When gaseous Zr(NH2)3(NMe2) (name: triamido(dimethylamido)zirconium) is calculated with ωB97M-V//ωB97X-D3(BJ), the E(cation//cation) − E(cation//neutral) is -0.92 eV.
We ran r²SCAN+rVV10 on the reaction WCl5 → WCl4* + Cl* at a full inhibitor layer of aniline (bound by aniline → C6H6N* + ½ H2; 4.5 per nm²), less one molecule per cell, on clean TiN(100) surface (A = 1.78 nm² per cell) (remark: not checked against measurements) and found that its energy change of reaction from isolated reactants to adsorbed products is -4.14 eV.
We ran rev-vdW-DF2 on substitutional Zn at a lattice site 0.7 Å below the stepped Ir(211) surface and found that its z(Zn) − z(top atoms of clean surface) is -0.37 angstrom, its Δr(Zn) relative to the lattice site is 0.40 angstrom, its shortest Zn–Ir distance is 2.66 angstrom, its Bader charge of the zinc atom is 0.53 e and its largest atomic displacement in the host lattice is 0.09 angstrom.
When an extra Ru atom in amorphous SiO2 with one OH group per six Si (q = 0, ensemble mean over amorphous models, lowest-energy site in each) is calculated with DFT (r2SCAN) (remark: the glass is a bond-switching model), the Ru Bader charge is 0.62 e and the net spin moment is 1.3 Bohr magnetons.
We ran r²SCAN-D4//ωB97X-D3(BJ) on the gas-phase dissociation PtOCl2 → PtOCl + Cl (remark: not checked against measurements; a ground state's spin is unsure) and found that its 0 K bond dissociation energy is 2.33 eV.
We ran HSE06 on r²SCAN geometries on an O atom (bonded to 5 In; to 4 In without the defect; 2.38 Å from the defect) at interstitial H (charge -1; as H on metal; nearest metals In at 1.8 Å, In at 2.0 Å, In at 2.2 Å, In at 3.0 Å and In at 3.4 Å) in amorphous-phase In2O3 (remark: such values missed their lab check; a learned potential made the glass; usually not the lowest form at this charge; includes a lasting rearrangement of the glass) and found that its C_Q (e²qQ/h) of ¹⁷O is -2.35 MHz.
When wurtzite GaN with 4.17% Ca and 4.17% Ti on the cation sublattice (cell and ions relaxed to zero stress, one Ga44Ca2Ti2N48 SQS cell, single ferroelectric domain) is calculated with hybrid DFT (HSE06) (remark: not checked against measurements), the piezoelectric tensor component e33 is 0.85 C/m2, the piezoelectric tensor component e31 is -0.39 C/m2, the piezoelectric tensor component e15 is -0.28 C/m2 and the effective piezoelectric stress coefficient e31,f of a clamped film is -0.64 C/m2.
We ran DFT (PBEsol) on the band of the antisymmetric Si-N stretch of NH bonded to two Si (one mode per cell) at the reacting site after the step N-H* + SiH2I2 → N-SiH2I* + HI on (0001)-oriented β-Si3N4 with 6.0 NH2 and 6.0 NH surface species per nm² (in-plane cell area of 1.5 nm²) (remark: not checked against measurements; the product may have lower forms) and found that its per-cell infrared absorption intensity for light polarized normal to the surface is 76 km/mol.
We ran CCSD(T)//ωB97X-D3(BJ) on gaseous AsH(NH2) (name: amidohydridoarsenic) (remark: not checked against measurements) and found that its VIE is 7.53 eV, its adiabatic ionization energy is 7.34 eV, its vertical electron affinity (VEA) is 0.30 eV, its adiabatic electron affinity is 0.81 eV and its vertical detachment energy of the anion is 1.09 eV.
When a Ga atom (bonded to 4 O; 3.94 Å from the defect) at an O vacancy holding two H (charge +2; as one H on metal and a hydroxyl; the missing O was bonded to 4 Ga; nearest metals Ga at 1.8 Å, Ga at 2.0 Å, Ga at 2.2 Å, Ga at 2.2 Å and Ga at 3.3 Å) in amorphous In-Ga-O with In:Ga = 1:2 is calculated with DFT (r2SCAN) (remark: such values missed their lab check; a learned potential made the glass), the ⁷¹Ga quadrupolar coupling constant C_Q is -15.6 MHz and the electric field gradient asymmetry parameter is 0.45.
When the reaction of adsorbed Si2H6 with adsorbed Cl to form adsorbed SiH3SiH2 and adsorbed HCl on the Si-terminated (111) facet of NiSi2 is calculated with rev-vdW-DF2 (remark: not checked against measurements), the surface reaction energy ΔE, each adsorbate in its own cell is 0.63 eV.
When wurtzite ZnO with 25% Li and 25% In on the cation sublattice (zero external stress, random alloy modelled by one Zn24Li12In12O48 SQS) is calculated with r²SCAN+rVV10 (remark: not checked against measurements), the longitudinal acoustic velocity along c (open circuit) is 4.90 km/s.
We ran PBE0-D3(BJ)//ωB97X-D3(BJ) on the reaction VO2(g) + e⁻ → VO⁺(g) + O(g) + 2e⁻ (remark: not checked against measurements) and found that its thermochemical reaction threshold ΔE(0 K) is 12.63 eV.
We ran ωB97M-V//ωB97X-D3(BJ) on the gas-phase reaction WF6 + cyclo[CH2SiH2CH2SiH2] → W(CH2SiH2CH2SiH2F)F5 (second reactant: a molecular model of a carbosilane ring of two Si; surface modeled: a low-k organosilicate) (remark: not checked against measurements) and found that its enthalpy change of the reaction at 298 K is -67.7 kJ/mol, its Gibbs free energy change for the reaction at 100 °C and 1 bar is -16.7 kJ/mol, its Gibbs free energy change for the reaction at 200 °C and 1 bar is -1.5 kJ/mol, its Gibbs free energy change for the reaction at 300 °C and 1 bar is 13.8 kJ/mol and its Gibbs free energy change for the reaction at 400 °C and 1 bar is 29.2 kJ/mol.
We ran PBEsol on rescaled r²SCAN geometries on Ni2Si [Pnma] (remark: not checked against measurements) and found that its bulk ballistic G/A along [001] (T = 300 K) is 0.612 ×10¹⁵ S/m².
When the F_O–F_i center in monoclinic HfO2 (charge 0, on the O site with 3 Hf at 2.04 to 2.14 Å, atom: F with 3 Hf at 2.19 to 2.32 Å, 1 F at 2.21 Å and 5 O at 2.37 to 2.60 Å, part of the defect) is calculated with r²SCAN ΔSCF (remark: such values missed their lab check, which had only other elements), the F 1s core-level binding energy shift relative to substitutional F on the O site in charge state +1 is -1.08 eV, the initial-state term of ΔE_B(F 1s) (reference: F on the O site, defect charge +1) is -1.00 eV and the F 1s XPS shift due to final-state effects (referenced to fluorine substituting for oxygen in the +1 charge state) is -0.08 eV.
When the gas-phase reaction HfI4 + Si(OH)2(OSiH3)2 → Hf(OSi(OH)(OSiH3)2)I3 + HI (second reactant: a molecular model of a geminal silanol; surface modeled: silica) is calculated with ωB97X-D3(BJ) (remark: the new group bends back onto the metal, which a surface may not allow), the entropy of reaction at 298 K and 1 bar is -34.3 J/(mol K) and the ΣZPE(products) − ΣZPE(reactants) is -10.6 kJ/mol.
We ran PBE0-D3(BJ) on the gas-phase reaction ZnF(OH) → ZnF + OH and found that its interatomic distance from zinc to the oxygen atom of the leaving ligand in the reactant is 1.748 angstrom, its Σ(Wiberg-Mayer bond orders) to the leaving ligand is 0.54, its relaxed force constant (1/compliance constant) of the scissile bond is 386 N/m, its Q_Bader(L), L = leaving ligand, reactant geometry is -0.59 e and its ΔE_elec for dissociation into unrelaxed fragments is 400 kJ/mol.
When Ar_i diffusion in RuAl [Pm-3m] is calculated with DFT (r2SCAN) (remark: not checked against measurements; the small cell strains the interstitial, raising its energy; the small cell strains the saddle, raising its energy; the barrier differs much at the rougher settings that chose the path), the E_m (3D diffusion, without ZPE) is 0.10 eV and the ZPE-corrected migration barrier for 3D diffusion is 0.09 eV.
We ran r²SCAN+rVV10 on the Cr(CO)6 adsorption complex on clean Cu(111) (coverage 1.14 per nm², reacted: split into CrC5O5 (on Cu) and CO (on Cu), 1 Cr-C bond opened) (remark: this method missed its lab check; other products may be lower) and found that its reactive adsorption energy E_ads vs. gas-phase adsorbate (more negative = stronger binding) is -1.46 eV.
We ran ωB97M-V//ωB97X-D3(BJ) on the product complex (PC) for the ligand exchange GaF3(g) + Al(CH3)2Cl(g) → GaClF2(g) + Al(CH3)2F(g) (S = 0) (remark: not checked against measurements) and found that its enthalpy minus the summed enthalpies of the isolated reactants, all at 298 K is -238.1 kJ/mol.
We ran PBE0-D3(BJ)//ωB97X-D3(BJ) on dissociative ionization of gaseous MnH(CO)4 to MnH(CO)3⁺ + CO + 2e⁻ by electron impact (remark: not checked against measurements; a ground state's spin is unsure) and found that its thermochemical reaction threshold ΔE(0 K) is 8.74 eV.
When a single H adatom on Al(111) is calculated with r²SCAN+rVV10 (remark: not checked against measurements), the adatom adsorption energy, E_ads = E(slab+atom) − E(slab) − E(atom) is -2.144 eV.
We ran HSE06 ΔSCF on r²SCAN+rVV10 geometries on a Ti atom (in Cl3Ti; bonded to 3 Cl, and to 3 O of the surface) of the adsorbed product of the step O-H* + TiCl4 → O-TiCl3* + HCl on hydroxylated α-Al2O3(0001) (15.3 bridging OH/nm²) (adsorbate coverage of 0.73 per nm²) (remark: not checked against measurements; the product may have lower forms; less sure, as electrons probably drifted into a level that the hole pulls down; less sure for a transition metal in a compound) and found that its Ti 2p3/2 binding energy shift relative to Ti bonded to 4 Cl in gas-phase TiCl4 is -2.76 eV.
We ran RPBE on r²SCAN geometries on Rh at an Ta site in a-Ta40W35Si25 (site-averaged) (remark: not checked against measurements; a learned potential made the glass; only 2 sites gave a value) and found that its energy of substitution with Rh and Ta chemical potentials taken from the bulk elements is -0.30 eV.
We ran DFT (r2SCAN) on an O atom (bonded to 3 In and 1 Zn; to 2 In and 1 Zn without the defect; 3.67 Å from the defect) at an O vacancy holding two H (charge +2; as one H on metal and a hydroxyl; the missing O was bonded to 4 In; nearest metals In at 2.0 Å, In at 2.1 Å, In at 2.4 Å, In at 2.6 Å and In at 3.5 Å) in amorphous In-Zn-O with In:Zn = 1:1 (remark: not checked against measurements; a learned potential made the glass; without the cell's charged background, about 0.2 eV higher per unit of positive charge; with the core hole its sign may differ) and found that its O 1s binding energy shift without final-state effects, relative to the O average in the defect-free film is -0.14 eV and its initial-state oxygen 1s core-electron binding energy minus that of the same atom without the defect is 0.34 eV.
When an ordered monolayer of the amine C12H27N (R-NH2 → RNH2*, R = dodecyl) on bare Co(0001) (3.81 molecules per nm², 1 per cell) is calculated with rev-vdW-DF2 (remark: this kind of calculation missed its lab check; such changes were mostly too negative), the work function shift ΔΦ on coating is -2.59 eV.
We ran ωB97X-D3(BJ) on the transition state of the gas-phase addition WO2Cl2 + SiH2Cl2 → WO(SiH2ClO)Cl3 (singlet path) and found that its unsigned imaginary frequency ν_i is 150 cm-1 and its net charge of the first reactant fragment from Hirshfeld population analysis is 0.01 e.
When v_La in LaSi2 [I41/amd] is calculated with DFT (r2SCAN) (remark: this method missed its lab check on diffusion in compounds), the effective E_f of the defect in stoichiometric material at 300 °C is 0.75 eV.
When Ta3AlC2 [P63/mmc] is calculated with DFT (PBEsol) (remark: not checked against measurements), the total Fermi surface area, summed over both spins is 4.40 Å⁻², the ⟨v_F⟩ is 4.80 ×10⁵ m/s and the g(E_F), electronic density of states per atom at the Fermi level is 0.0768 states/(eV atom).
We ran harmonic transition-state theory on optB88-vdW//rev-vdW-DF2 on the reaction Ru(CH3)Cp(CO)* → Ru(CH3)(Cp)* + CO* on Ru(0001) (remark: the same calculation in rev-vdW-DF2 missed its lab check on barriers) and found that its log₁₀ of the forward rate constant k_f (s⁻¹) at 200 °C is 11.9, its log₁₀ of the forward rate constant k_f (s⁻¹) at 300 °C is 12.2, its log₁₀ of the forward rate constant k_f (s⁻¹) at 400 °C is 12.4 and its lg(k_rev/s⁻¹) at 300 °C, site-normalised, unit coverages is 7.2.
We ran rev-vdW-DF2//r²SCAN+rVV10 on initially bare Si(100), with buckled dimers (p(2×2)), after adsorbing 3.4 HCl per nm² (1.18 nm² cell) (remark: r2SCAN+rVV10 missed its lab check on level shifts) and found that its modification-induced vacuum level shift, measured against the potential deep inside the slab is 0.34 eV.